DFT results

Sc4AgCu (No. 123), Pt_Cu, 1 in 4 by MACE-MPA-0 (machine-learned potential) => substitutional energy -2.00 eV
Rh7Al (No. 225), Cu_Rh (next to 2 Al and 10 Rh), 1 in 28 by PET-OMat-S (machine-learned potential) => substitutional energy 0.35 eV
Ca2Pd3AuGa4 (C222), Al substituting for Ga (site 2 of 3), 1 in 12 by PET-MAD-S 1.6 (machine-learned potential) => substitutional energy -0.17 eV
MoAl5 (No. 182), W_Mo, 1 in 6 by rVV10 (remark: doubtful: it includes the strain energy of another functional's geometry) => substitutional energy 0.48 eV
alpha-Zn3V2O8, Zr_V, 1 in 4 by PBEsol => substitutional energy 0.23 eV
Ag2SnSe3 (Fdd2), Cd substituting for Ag (site 1 of 3), 1 in 8 by r2SCAN (remark: doubtful: it includes the strain energy of another functional's geometry) => substitutional energy -0.39 eV
Mg3Rh3Ge (No. 166), In_Mg, 1 in 12 by OFR2 (remark: doubtful: it includes the strain energy of another functional's geometry) => substitutional energy 0.23 eV
rocksalt YP, Te_P, 1 in 16 by r2SCAN => substitutional energy 0.24 eV
La2CuGa4Al3 (No. 21), Si_Ga (site 2 of 3), 1 in 12 by r²SCAN+SOC => substitutional energy 0.61 eV
Zr2FePt9 (No. 123), W_Zr, 1 in 4 by PET-OMat-S (machine-learned potential) (remark: not the ground state) => substitutional energy 3.51 eV
CsRb2YI6 (No. 146), Te_I (site 1 of 2), 1 in 18 by HSE06 => substitutional energy 2.17 eV
Zr3O (P6322), Cl substituting for O, 1 in 6 by PBEsol => substitutional energy 4.17 eV
Mo2RhCo (No. 123), W_Mo, 1 in 16 by r2SCAN => substitutional energy 0.05 eV
Y2Hf3Zn2 (R3m), Hg substituting for Zn (next to 4 Hf, 4 Y and 3 Zn), 1 in 8 by SevenNet-l3i5 (machine-learned potential) => substitutional energy -0.19 eV
Co3Si (No. 194), Ag_Si, 1 in 6 by AM05 (remark: doubtful: it includes the strain energy of another functional's geometry) => substitutional energy 4.30 eV
V2GaC (P63/mmc), Sb substituting for Ga, 1 in 8 by LDA (remark: doubtful: it includes the strain energy of another functional's geometry) => substitutional energy 0.79 eV